First-principles data

1. bare Rh(111), W atom (bonded to 6 Cl, and to Rh of the surface) of intact adsorbed WCl6, coverage 1.01 per nm²: r²SCAN on r²SCAN+rVV10 geometries (remark: at best metastable, as a reacted form is lower) atoms-in-molecules (AIM) charge on W in the ground state 1.93 e, W Bader charge (core-hole state, incl. hole charge) 1.48 e, adsorbate Bader electron gain in the core-hole state (overstates charge transfer) 1.18
2. W(110)-(2×1) with 0.5 ML of O in threefold hollow sites, surface W atom (bonded to O and 10 W, and to 2 O of the adsorbate; 1.1 Å below the adsorbate-free surface's top heavy atom) beside reacted RuO4 (split into O2Ru (on W) and 2 × O (on W)), θ = 0.88 nm⁻²: r²SCAN on r²SCAN+rVV10 geometries (remark: other products may be lower) atoms-in-molecules (AIM) charge on W in the ground state 1.00 e, W Bader charge (core-hole state, incl. hole charge) 0.45 e